Calculations on Nb2O5 (P41212) with HSE06 yield a calculated least direct gap of 4.43 eV. In experiments on Nb2O5 (orthorhombic, Pbam), the band gap is 3.5 eV.
With r2SCAN, for the best-conducting or the mean polarisation, we obtain for MgRhSb (F-43m, #216) an energy of the lowest plasmon for the best-conducting or the mean polarisation of 3.06 eV.
With r2SCAN+rVV10, we obtain for Rb2NbO2N (Cmce, #64) a net magnetic moment of 0.00 μB/atom.
Calculations on CaPa2N4 (Pnma) with r²SCAN yield a density of 8.85 g/cm³, an energy above competing phases of 2 meV/atom and a cohesive energy of 6.67 eV/atom.
Calculations on 36H-SiC with r2SCAN+rVV10 yield a density of 3.23 g/cm³, an energy above competing phases of -324 meV/atom and a cohesive energy of 6.59 eV/atom. Measurements on SiC (phase not stated) find a cohesive energy of 6.34 eV per atom (bulk 3D crystal). Measurements on SiC (α, P63mc) find a density of 3.18 g/cm³ (single crystal, whisker).
Calculations on CsSiBr3 (R3m, #160) with r2SCAN+rVV10 yield a formation energy of -1.13 eV/atom.
Calculations on LiCu2TaTe4 (P-42m, #111) with r2SCAN, of the electrons alone yield a refractive index of 2.565 and a birefringence of 0.415.
Calculations on zinc-blende HgO with r2SCAN with spin-orbit coupling yield an inversion energy by r2SCAN (negative if inverted) of -1.83 eV.
With r2SCAN+rVV10, we obtain for NaB3O5 (I-42d, #122) a lowest optical vibration at Γ of 83 cm⁻¹ and a highest vibration at Γ, with the longitudinal shift of 1493 cm⁻¹.
With r²SCAN, we obtain for MoGa3Ge (R-3m) a density of 6.39 g/cm³, a cohesive energy of 3.68 eV/atom and a states at Fermi level of 0.415 per eV per atom.
With r2SCAN, from the optical spectrum, we obtain for Lu2Cd3Sn3 (R-3m, #166) (wavelength: 633, thickness: 10) a plasma energy of the free electrons of 5.44 eV.
With r2SCAN+rVV10, for the best-conducting or the mean polarisation, we obtain for CaCuSi (P6_3/mmc, #194) an energy of the lowest plasmon for the best-conducting or the mean polarisation of 3.40 eV.
With r2SCAN+rVV10, we obtain for Mg2PdIn2 (I4mm) a net magnetic moment of 0.00 μB/atom.
Calculations on La2Ni2I (Ama2, #40) with PBEsol yield a volume of 25.0 Å³/atom.
With r2SCAN+rVV10, we obtain for KSr2NF2 (P-3m1, #164) (remark: without LO-TO splitting) a highest zone-center phonon frequency of 465 cm-1.
Calculations on Na2SbBr4 (I4/mmm, #139) (wavelength: 633, thickness: 10) with PBE yield a yellowness b* of 51, a chroma C* of 57, a share of sunlight that a flat surface absorbs of 48 %, a transmittance of daylight through a film 10 nm thick of 97 %, a width of the hyperbolic range of photon energy of 1.96 eV and a contrast of the reflectance between polarisations at 633 nm of 71 points.